Simulation summary

α-Al2O3 in R-3c, Se on O's site, net spin 0 μB at charge +6 and 1 μB at charge +5 by r2SCAN (remark: it has rearranged away from the named sites; an unsure charge correction; one charge would lose its carrier to a band; such energies were too low in their lab check) → vertical emission energy if radiative (electron capture at charge +6) 6.27 eV, vertical photoionization energy (hole release from charge +6) 0.88 eV